We ran r2SCAN+D3(BJ) on Na2HOCl (No. 11) and found that its direction-averaged optical dielectric constant is 2.374 and its polarization-averaged long-wavelength refractive index is 1.541.

When Sr2CaI6 (No. 189) is calculated with GGA-PBEsol, the G_Hill is 11.23 GPa, the E_Hill is 29.90 GPa, the stiffness matrix element C11 is 43.41 GPa, the stiffness matrix element C12 is 28.08 GPa, the stiffness matrix element C13 is 22.45 GPa and the stiffness matrix element C33 is 36.56 GPa.

We ran r2SCAN meta-GGA on ZrCo4Sn (No. 216) and found that its ρ is 8.860 g/cc, its mean nearest-neighbour distance is 2.575 Å, its lattice constant a is 6.939 Å and its mean distance d_avg of the 6 nearest atoms from the Co site is 2.453 Å.

When TaWMoP3 (No. 8) is calculated with PET-MAD-S 1.6 (machine-learned potential), the G_Hill is 118.5 GPa, the E_Hill is 297.4 GPa, the VRH Poisson's ratio is 0.255, the longitudinal wave velocity of the polycrystalline aggregate is 5.915 km s⁻¹, the polycrystalline transverse sound velocity is 3.393 km s⁻¹ and the Debye temperature ΘD from the average sound velocity is 456.1 K.